Simulation summary

According to PBEsol on rescaled r²SCAN geometries, a free-standing (110) slab, 1.48 nm thick, of IrAl (Pm-3m) (7 monolayers, 300 K, transport along [001]) (remark: not checked against measurements) has a width-normalised Sharvin conductance G$_{Sh}$/W of 11.5 G₀/nm, a ballistic Landauer conductance per cross-sectional area G/A of 0.600 ×10¹⁵ S/m², a conductance per unit cross section relative to bulk in the ballistic limit of 1.75 and a fraction of bulk conductivity at the same constant scattering time of 1.54.